Simulation summary

an optimally tuned hybrid predicts that 3C-silicon carbide (No. 216) has a calculated E_gap of 2.52 eV. As measured, it has a band gap of 2.39 eV (3C).

AMSET (r2SCAN's bands fitted to HSE06's, with spin-orbit coupling) gives BeGeN2 (No. 33) a thermoelectric power from AMSET for 10¹⁹ holes/cm³ at 300 K of 357 μV K⁻¹, a hole mobility μ_h at 300 K along the second-highest-mobility axis (AMSET) of 88 cm2/V·s, a 1/τ_POP (holes, pure crystal, 300 K) of 9.2 per ps, a ratio of POP to total scattering rate for holes in the pristine crystal at T = 300 K of 83 %, a best-to-worst-axis S²σ ratio at 300 K from AMSET, at the hole concentration that maximises the best-axis S²σ of 1.3 and a maximum p-type power factor along the best axis at 300 K from AMSET of 25.0 μW/(cm K²).

revTPSS predicts that Sc2Fe3Al (R-3m) has a heat of formation of -0.29 eV atom⁻¹.

r2SCAN+rVV10 predicts that In2SnSe3 (No. 164) has a volume of 25.5 A^3/atom.

r2SCAN gives YRu3B2 (No. 191) a bulk modulus of 236 GPa.

HSE06, on the structure from r2SCAN, of the electrons alone, at long wavelengths predicts that La2Ti4O11 (No. 4) has an optical birefringence from the HSE06 hybrid functional of 0.120 and a n_HSE06 of 2.347.

r2SCAN gives kesterite copper magnesium tin selenide a shear modulus of 23 GPa and a Young's modulus E of 60 GPa.

HSE06 with spin-orbit coupling where it matters gives TlPbF3 (No. 160) a CBM effective mass of 1.03 m_0.

r2SCAN, at 0 K, by one route predicts that LiGaTi2O6 (R3) has a spontaneous polarization of 106.8 μC/cm2.

r2SCAN, from the optical spectrum predicts that Mg2Ga4Sn (No. 139) has a free-carrier plasma energy of 4.94 eV.

phonons alone in r2SCAN, at 300 K gives Ta2V3Al (P63/mmc) an electronic mean free path ℓ at T = 300 K calculated with r²SCAN of 1.1 nm.

r2SCAN+rVV10 gives CdGa2SnP4 (No. 82) a heat of formation of -0.32 eV atom⁻¹.